Simulation summary

Crystal & Symmetry & Case & Method & Result \\
\hline
Pd$_{2}$AuSn & Fm-3m & - & PET-MAD-S 1.6 (machine-learned potential) & volume 17 Å³/atom \\
Ca4Mg3Cd & Im-3m & - & HSE & energy of formation -0.1 eV/atom \\
hafnium germanate (HfGeO$_{4}$) & I4$_{1}$/amd & - & DFT-LDA & theoretical band gap 4.3 eV \\
Ti2SeS & P-6m2 & 3 + 3 superlattice & HSE & density of states within about 0.4 eV of the Fermi level 0.385 states/eV per atom \\
La$_{2}$Lu$_{2}$Ge$_{2}$O & I4/mmm & - & r²SCAN & lattice constant a 4.486 Å; lattice constant c 16.26 Å; density 8.011 g/cm³; mean distance to the nearest neighbour 2.641 Å; mean distance from Ge to its 9 nearest neighbours 3.162 Å \\
neptunyl(VI) fluoride (NpO$_{2}$F$_{2}$) & - & freestanding sheet & PBEsol+U+SOC & net moment 0.2 μB/atom \\
SrPt3C & P4mm & - & PET-OMAD-S (machine-learned potential) & elastic constant C44 46.93 GPa; highest zone-centre vibration of the computed cell 595.4 cm⁻¹; Poisson's ratio (Hill average) 0.338; longitudinal speed of sound in a polycrystal 4.146 km/s; transverse speed of sound in a polycrystal 2.051 km/s; elastic Debye temperature 273.0 K \\
W$_{2}$RuAg & P4/mmm & - & GGA-PBEsol & volume 15 Å³/atom \\